Calculated properties

* CF4 on aminated monoclinic HfO2(001) bearing 3.8 nm⁻² bridging NH2 and 3.8 nm⁻² bridging OH, non-dissociative adsorption, θ = 0.95 nm⁻²: RPBE-D3//r²SCAN+rVV10 (remark: not checked against measurements; the surface is metastable, as it has a lower form) adsorption energy E_ads (negative = exothermic) -0.16 eV
* SiCl4 on Co/Si-terminated CoSi(100) at an initial Co adatom coverage of 20.5 × 10¹⁴ cm⁻², slab cell with a surface area of 1.17 nm²: rev-vdW-DF2 (remark: this method missed its lab check on clean surfaces) E_ads (negative if bound) -0.62 eV, ΔΔE_ads vs. clean surface (positive = weaker binding) 0.01 eV
* SiH3CH3 adspecies on the Si termination of Mo5Si3(110): r²SCAN+rVV10//rev-vdW-DF2 (remark: the same calculation in rev-vdW-DF2 missed its lab check; some starts fell apart, so it may be short-lived) E_ads (negative if bound) -1.38 eV, formation energy taking CH4(g), SiH4(g) and H2(g) as reference states -1.12 eV
* Rh(hfac)(CO)2 adsorbed on Rh(111) precovered with 5.7 NH per nm², 1.57 nm² cell, hfac: hexafluoroacetylacetonate: rev-vdW-DF2 (remark: this method missed its lab check on clean surfaces) E_ads (negative if bound) -2.76 eV, ΔΔE_ads vs. clean surface (positive = weaker binding) 0.63 eV
* Ir(Me-amd)(CO)2 adsorbed on Ir(111) precovered with 15.5 Zn per nm², 1.61 nm² cell, Me-amd: N,N'-dimethylacetamidinate: r²SCAN+rVV10//rev-vdW-DF2 (remark: the same calculation in rev-vdW-DF2 missed its lab check on clean surfaces) E_ads (negative if bound) -1.77 eV, ΔΔE_ads vs. clean surface (positive = weaker binding) 2.19 eV
* OH on a fluorinated rutile GeO2(110) slab with 5.6 terminal and 5.6 bridging F per square nanometre, non-dissociative adsorption, θ = 0.93 nm⁻²: ωB97M-V//r²SCAN+rVV10 (remark: not checked against measurements; depends on the slab's thickness) adsorption energy E_ads (negative = exothermic) -0.29 eV
* XeF2 on bare C-type (bixbyite) Y2O3(111), non-dissociative adsorption, θ = 0.52 nm⁻²: RPBE-D3//r²SCAN+rVV10 (remark: not checked against measurements; at best metastable, as a reacted form is lower in r2SCAN+rVV10) adsorption energy E_ads (negative = exothermic) -0.31 eV
* AlH(CH3)2/Al3Ti(110) (Al-terminated, Al precoverage 17.1 nm⁻²), slab cell with a surface area of 1.4 nm²: rev-vdW-DF2 (remark: this method missed its lab check on clean surfaces) E_ads (negative if bound) -1.19 eV